Simulation summary

Q: What does DFT-PBEsol give for TiPdCu₂ in Pmmn?
A: The lowest optical phonon at the zone centre (negative if imaginary) is 102.7 cm⁻¹, the electron-phonon coupling constant λ is 0.326 and the electrons' mean free path at 300 K is 5.572 nm.

Q: What does r2SCAN-L give for cobalt digermanide (CoGe₂) in Fm3̄m?
A: The volume is 14.9 Å³/atom.